monoclinic FeTi4S8 (C2/m) by r2SCAN => per-atom electron population of the occupied Fe(3d) states 6.4, band center ε_3d − EF of occupied Fe states -3.27 eV, per-atom electron population of the occupied Ti(3d) states 2.7, band center ε_3d − EF of occupied Ti states -3.52 eV, per-atom electron population of the occupied S(3p) states 4.6, band center ε_3p − EF of occupied S states -3.85 eV
C2H10O3S (P21/c) by r²SCAN+rVV10 => heat of formation -0.58 eV per atom
tetragonal Li4CdAl3 (P-4m2) by r2SCAN => mean atomic volume 16.4 A^3/atom
monoclinic Cs2Cu2PaS4 (C2/m) by HSE06 => computed direct band gap 1.52 eV
hexagonal Y3PtAl3Si2 (P-62m) by r2SCAN => (ρλ)_max (worst transport axis) 25.8 ×10⁻¹⁶ Ω m²
tetragonal Ca2IrPt3Ge4 (P-4m2), Mössbauer signal from 193Ir nuclei by r2SCAN => Ir isomer shift δ (vs. Ir metal) -0.68 mm/s
rhombohedral Rb4NaF6 (R-3c) by r2SCAN => mean net atomic charge of Rb from Bader analysis 0.90 e, mean net atomic charge of Na from Bader analysis 0.89 e, mean net atomic charge of F from Bader analysis -0.75 e
Sr2Cu3Ga2 (C2/m) by r2SCAN => unscreened free-carrier plasma energy ħω_p 3.96 eV, smallest eigenvalue of the unscreened plasma frequency tensor 2.38 eV, lowest volume plasmon energy Ep 11.51 eV, −ε′/ε″ (633 nm) 0.34, solar absorptance of an opaque sample 40 %, VLT (10 nm film) 35 %